Simulation summary

* α-cristobalite SiO2(101) with a single-silanol density of 4.9 × 10^14 cm⁻², etch step (*CH2)(*O)2SiF + HF(g) + NH3(g) → (*O)2SiF2 + *CH3 + NH3(g) (HF breaking the Si-C back bond, with NH3 as the proton's relay; CH2 in place of one of the site's O neighbours), A = 1.63 nm² per surface cell: transition-state theory on HSE06-D3(BJ)//r2SCAN+rVV10 (remark: r2SCAN+rVV10 missed its lab check on barriers) log10 of the rate constant of crossing the barrier in s⁻¹ (from the adsorbed state, 25 °C) -27.0, log10 of the rate constant of crossing the barrier in s⁻¹ (from the adsorbed state, 250 °C) -10.2, log10 of the rate constant of crossing the barrier in s⁻¹ (from the adsorbed state, 600 °C) -1.2